Q: What does r²SCAN+rVV10 give for an Al-on-Sn substitution in SnSb4Se7 in P21/m (1 in every 4 substituted)?
A: The unit-cell parameter a is 11.67 angstrom, the lattice constant b is 4.051 angstrom, the cell parameter along the c axis is 14.61 angstrom, the mean dopant-site bond length (CN = 3) is 2.497 angstrom and the atomic volume change ΔΩ/Ω_0 is 0.025 %.

Task: estimate the r²SCAN result for a Si-on-As substitution in AgSnAsTe3 in P21/m (doped with 12.5% silicon).
Answer: unit-cell parameter a 8.895 angstrom, lattice constant b 4.149 angstrom, cell parameter along the c axis 9.757 angstrom, mean dopant-site bond length (CN = 6) 2.967 angstrom and atomic volume change ΔΩ/Ω_0 -0.340 %